3C-SiC [F-43m], S on C's site, charge +2 | r2SCAN + T-matrix (remark: not checked against measurements; the defect's scattering is probably a little low; a weak resonance can come from the cell's size) | resonant phonon-scattering frequency: 7.4 THz